Q: What does HSE06 on r2SCAN geometries give for a Zn atom (with a share of the trapped electrons; neighbours O at 2.03, 2.13 and 2.15 Å; nearest metal Ga at 2.51 Å; 1.64 Å from the defect) at an O vacancy holding one H (charge -1; as H on metal; the missing O was bonded to 1 Ga and 2 Zn; nearest metals Zn at 1.6 Å, Ga at 1.7 Å, Zn at 2.1 Å, Zn at 2.8 Å and Zn at 3.7 Å) in amorphous InGaZnO4 of low density (5.24 g/cm³) (remark: such values missed their lab check; a learned potential made the glass; it may ionize in a larger cell; metals trap two of the electrons, and in HSE06 such forms are almost never as stable as charge +1)?
A: The nuclear quadrupole coupling constant C_Q of ⁶⁷Zn is -22.5 MHz and the asymmetry η$_Q$ of the quadrupole coupling tensor is 0.77.